Formula, Symmetry, Case, Theory, Remark, Result
TiCl4 adsorbed on a bare anatase TiO2(101) slab, -, "molecular adsorbate, areal density 0.86 nm⁻²", r2SCAN+rVV10, -, length of the shortest adsorbate-to-surface Cl-Ti bond 2.41 Å; length of the shortest adsorbate-to-surface Ti-O bond 1.90 Å; largest Δd(Ti-Cl) on adsorption 0.375 Å
SiH4 on GaN(10-10) with every surface Ga bonded to one F and every surface N bonded to one H, -, "molecular adsorbate, areal density 1.01 nm⁻²", r2SCAN+rVV10, -, net atoms-in-molecules (Bader) charge on the adsorbate 0.03 e; vacuum energy level shift on adsorption -0.24 eV
WSi2, I4/mmm, "free-standing 0.68 nm thick (110) film, 3 atomic layers, with 5.6 Cl atoms/nm² adsorbed in an ordered layer on the top face, 300 K, current along [1-1-1]", PBEsol on rescaled r2SCAN geometries, not checked against measurements, ballistic conductance per unit width at E − E_F = -0.2 eV 3.54 G₀/nm; ballistic conductance per unit width at E − E_F = -0.1 eV 5.41 G₀/nm; ballistic conductance per unit width at E − E_F = +0.1 eV 4.55 G₀/nm; ballistic conductance per unit width at E − E_F = +0.2 eV 3.97 G₀/nm
interstitial H in amorphous InGaZnO4 (cooled at 270 K/ps), -, "charge -1, with H bonded to Ga at 1.59 Å, Ga at 2.11 Å, and 2.45 Å from the nearest O", r²SCAN, a learned potential made the glass; this method's wavenumbers just missed their lab check, harmonic ν_max of H 1850 cm^-1; Bader charge on H -0.47 e
clean Si(001)-(2×1), -, "reaction GeCl2(g) → GeCl2* (addition to dangling bonds; the Ge atom bridges the two sites) at the two atoms of one dimer (bare Si and bare Si), slab model with a 2.36 nm² lateral cell", RPBE//r2SCAN+rVV10, not checked against measurements; other bonds change too, energy change on going from the separated reactants to the product -1.44 eV
SiH3N(C(CH3)(NCH3))(CH3)(ads) on Ru(10-15), -, -, detailed balance with unit sticking on RPBE//rev-vdW-DF2, the same calculation in rev-vdW-DF2 missed its lab check on binding energies, log10(k_d/s⁻¹) for desorption at 200 °C -5.8; log10(k_d/s⁻¹) for desorption at 300 °C -1.1; log10(k_d/s⁻¹) for desorption at 400 °C 2.2
Σ39 (752)[-111] symmetric tilt grain boundary in bcc Ta, -, -, PBEsol, the same calculation in r2SCAN missed its lab check, grain boundary energy 1.397 J m-2
MoO((CH3)3CN)* decomposition to MoO* and (CH3)3CN* over Mo(111), -, -, rev-vdW-DF2, this method missed its lab check, "forward barrier E_a,fwd, referenced to the adsorbed reactant 1.20 eV"
dissociation of adsorbed cyclo[CH2CH2CH2CH2CH2] into cyclo[CH2CH2CH2CH2CH]* and H* on Al/Ni-terminated NiAl(110), -, -, r2SCAN+rVV10//rev-vdW-DF2, the same calculation in rev-vdW-DF2 missed its lab check, "forward barrier E_a,fwd, referenced to the adsorbed reactant 1.24 eV; E_TS relative to the gas-phase reactant 0.83 eV"
an O vacancy near the interface of amorphous SiO2 on amorphous InGaZnO4, -, "2.2 Å into the amorphous InGaZnO4 from interface 1, at a site bonded to 1 Ga + 1 In + 1 Zn", HSE06, one site in one model, total spin magnetisation in charge state +2 0.00 Bohr magnetons; closest Zn···In approach across the vacancy at charge state +2 3.42 Å
gas-phase dissociation GaMe3⁻ → GaMe2⁻ + CH3, -, -, ωB97M-V//ωB97X-D3(BJ), not checked against measurements; the ion is at best metastable, ΔE_diss(0 K) 2.05 eV
bare Ir(111), -, "C atom (bonded to 2 H, O and C; one of 4 alike) of intact adsorbed Si(OEt)4, coverage 0.98 per nm²", PBEsol ΔSCF on r2SCAN+rVV10 geometries, not checked against measurements, "core-level C 1s binding-energy shift (relative to C bonded to 2 H, O and C in gaseous Si(OEt)4, after adding the adsorbate-free surface's work function) -0.35 eV"
alpha-Al2O3, R-3c, "interstitial O next to interstitial O, in its lowest form at each charge", r²SCAN, not checked against measurements, "charge-state transition level (+2/+1) referenced to the VBM 0.31 eV; pressure derivative of the (+2/+1) level position above the valence-band maximum -18 meV/GPa; pressure dependence of the (+2/+1) level depth below E_C, d(E_C − E_T)/dP 67 meV/GPa"
gaseous SiCl2(NMe2)2, -, name: dichlorobis(dimethylamino)silane, ωB97M-V//ωB97X-D3(BJ), -, N 2p contribution to the hole orbital after ionisation without geometry relaxation 69 %; H 1s contribution to the hole orbital after ionisation without geometry relaxation 17 %; Cl 3p contribution to the hole orbital after ionisation without geometry relaxation 6 %; C 2p contribution to the hole orbital after ionisation without geometry relaxation 5 %; RMS radius of the vertically ionized orbital 1.7 Å
"model ruthenium native oxide, disordered RuO2 on Ru(0001), OH density 3.8 per nm²", -, "MoCl5 adsorbed on a full inhibitor layer of (dimethylamino)trimethylsilane (bound by SiMe3(NMe2) + H* → SiC3H9* + C2H7N; 2.5 per nm²), 1.57 nm² of surface per supercell", r2SCAN+rVV10, one patch of a glass that a learned potential made, "shortest chlorine–hydrogen distance, from the molecule to an inhibitor 2.85 Å; height of the precursor Mo atom above the topmost heavy atom of the undisturbed layer 1.9 Å; net Bader charge of the adsorbed molecule -0.33 e"
gaseous Fe(CO)3(NH3)⁺, -, "quartet, cation of: amminetricarbonyliron", ωB97X-D3(BJ), a ground state's spin is unsure, distance between the central Fe atom and a coordinating C atom 2.005 Å; internuclear separation R(Fe–N) 2.115 Å; bond angle ∠(C–Fe–C) 109 deg; θ_C-Fe-N 110 deg
electron-impact ion-pair formation from gas-phase CoH(CO)4 giving Co(CO)4⁺ and H⁻, -, -, PBE0-D3(BJ)//ωB97X-D3(BJ), not checked against measurements; the double hybrid and the other functionals disagree; a ground state's spin is unsure, thermodynamic threshold energy at 0 K 9.27 eV
surface decomposition of AlH(CH3)2Br* to Al(CH3)2Br* + H* on the Al termination of Al3Ti(110), -, -, harmonic transition-state theory on optB88-vdW//rev-vdW-DF2, the same calculation in rev-vdW-DF2 missed its lab check on barriers, log10 of the rate constant of the forward reaction in s⁻¹ at 200 °C 12.0; log10 of the rate constant of the forward reaction in s⁻¹ at 300 °C 12.1; log10 of the rate constant of the forward reaction in s⁻¹ at 400 °C 12.2
ZrI2 adsorbed on Si-terminated ZrSi2(021) (axes c < a < b), -, -, r2SCAN+rVV10//rev-vdW-DF2, the same calculation in rev-vdW-DF2 missed its lab check, formation energy w.r.t. Zr(s) + HI(g) + H2(g) -4.98 eV
perovskite SrTiO3 with 4 Ca for Sr in 8 formula units, -, "one quasi-random cell, (001) film clamped to the lattice of SrRuO3, space group Pm, pseudocubic axes a ≤ b", PBEsol, "the same calculation in r2SCAN+rVV10 missed its lab check; the perovskite cell's tilts and polarity may come from its cation order; for one orientation of the dopants; the cell is polar, so this may be a frozen ferroelectric's response; r2SCAN+rVV10 missed a lab check of how strain shifts anatase's soft mode; omits the quantum motion that keeps real SrTiO3 non-polar", wavenumber of the soft transverse optical phonon polarised along a 179 cm^-1; b-axis soft-mode frequency 66 cm^-1; c-axis soft-mode frequency 100 cm^-1; soft-mode share of the a-axis lattice permittivity 0.13; relative contribution of the soft mode to the lattice dielectric constant along b 0.53; soft-mode dielectric strength normalised to the sum over all polar phonons (E ∥ c) 0.32
Ta at the Σ5 (310)[001] symmetric tilt grain boundary in fcc Rh, -, "substituting for Rh 0.6 Å from the boundary plane, one solute atom per 0.91 nm²", r²SCAN, this method missed its lab check, segregation energy ΔE_seg from a bulk Rh substitutional site (negative if bound) 0.33 eV
gas-phase ligand exchange Ir(acac)(CO)2 + AlI3 → IrI(CO)2 + Al(acac)I2, -, acac: acetylacetonate, ωB97X-D3(BJ), -, reacting Ir-O bond length in reactant 1 2.04 Å; Mayer bond order in reactant 1 of the Ir–O bond involved in the reaction 0.94; Ir partial charge in the first reactant (Hirshfeld scheme) 0.09 e; d(Al–I) of the reacting bond in the second reactant 2.43 Å; Mayer's bond order for the reacting aluminum-iodine bond in the second-listed reactant 1.29; Hirshfeld partial charge on the Al atom of the second reactant 0.35 e
amorphous In-Ga oxide (In:Ga = 3:1), -, O atom (of those within 4 Å) whose 1s level changes most at an O vacancy (charge +2), LAK with a full core hole on r2SCAN geometries, such values missed their lab check; a learned potential made the glass; some sites include a lasting rearrangement of the glass, "O K-edge XAS onset shift vs. the same atom without the defect (mean of the 5 sites with 2 In and 1 Ga nearest neighbors) -0.20 eV; O K-edge XAS onset shift vs. the same atom without the defect (mean of the 4 sites with 3 In and 1 Ga nearest neighbors) -0.07 eV; shift of the onset of the O K-edge absorption (relative to the same atom without the defect, mean over the 4 sites where it's bonded to 4 In) -0.27 eV; average shift in the center of gravity of the O K-edge absorption spectrum relative to the same atom without the defect (16 sites) -0.08 eV; shift in the center of gravity of the O K-edge absorption spectrum relative to the same atom in the defect-free structure, lowest value among 16 sites -0.44 eV; highest value over 16 sites of the oxygen K-edge X-ray absorption centroid shift, referenced to the same atom without the defect 0.38 eV"
substitutional Cl at the O site in a-InGaZnO with In:Ga:Zn = 10:1:1, -, "O site with d(O–Ga) = 1.86 Å and d(O–In) = 2.18, 2.24, 2.28 Å in the defect-free cell, ε_F at CBM, μ = ½E(Cl2) and ½E(O2)", HSE06 (relaxed in HSE06), "a learned potential made the glass; not checked against measurements; one site in one model; the ion has left its site, so it's more like an interstitial near a neutral vacancy; includes a lasting rearrangement of the glass; the glass itself moved as HSE06 relaxed it", "defect formation energy, q = -1 2.76 eV"